{"compound": "hexagonal ordered YTe0.5Se0.5", "space_group": "No. 194", "system": "S-on-Se substitution (S_Se), substituted fraction x = 1/8", "method": "r2SCAN meta-GGA", "density of electronic states g(E) within roughly 0.4 eV on either side of the Fermi level [states/eV per atom]": 0.350}
{"compound": "chalcopyrite In0.5Ga0.5Sb(110) slab", "system": "film thickness 11.2 Å", "method": "r2SCAN meta-GGA", "E_vac − E_CBM [eV]": 3.94}
{"compound": "anorpiment (arsenic trisulfide)", "system": "Br-on-S substitution (Br_S) (site 5 of 6), substituted fraction x = 1/24", "method": "r²SCAN+D3(BJ)-ATM", "total spin moment per cell [μB]": 1, "largest atomic spin magnetic moment [μB]": 0.289}
{"compound": "trigonal NbMo2SiC4", "space_group": "No. 156", "system": "Ge-on-C substitution (Ge_C) (next to 3 Nb and 1 Si), substituted fraction x = 1/16", "method": "DFT (PBEsol)", "substitution energy [eV]": 1.66}